First-principles data

1. Mo2NbSe4Te2 in Cm: vdW-DF density of electronic states g(E) within roughly 0.2 eV on either side of the Fermi level 0.524 states/eV per atom
2. In4PdPt2(10-11) surface in R-3m, t_film = 10.8 Å: HSE06 (remark: doubtful: the k-mesh, or the interpolation on it, may be too coarse) density of electronic states g(E) within roughly 0.2 eV on either side of the Fermi level 0.347 states/eV per atom
3. Ag2Ti(10-11) surface in P6/mmm, t_film = 11.1 Å: PBEsol density of electronic states g(E) within roughly 0.2 eV on either side of the Fermi level 0.944 states/eV per atom
4. Cu2AuY3Mg3(10-10) surface in P-62m, t_film = 19.2 Å: HSE12 density of electronic states g(E) within roughly 0.2 eV on either side of the Fermi level 0.640 states/eV per atom